First-principles data

| Crystal | Symmetry | Case | Theory | Result |
|---|---|---|---|---|
| ScGa3N4 | Pm-3m, no. 221 | +0.5% (110) biaxial strain | DFT (PBEsol) | lowest optical phonon frequency at Γ (imaginary shown as negative) 128.8 cm⁻¹ |
| Ti2Ta2NbVC6 | Amm2, no. 38 | under uniaxial strain of -1.5% in the [001] direction | DFT (PBEsol) | V/N 10.2 Å3/atom |
| TiSn2S3Se3 | P3m1, no. 156 | under uniaxial strain of -0.8% in the [1-100] direction | PBE+D3(BJ) | length of lattice vector a 3.641 Å; unit-cell parameter c 17.61 Å; theoretical density 5.057 g/cm3; ⟨ε_⊥⟩ 0.213 % |
| ScGe2SbSe5 | P3m1 | - | DFT (LDA) | average electron effective mass 0.58 m0 |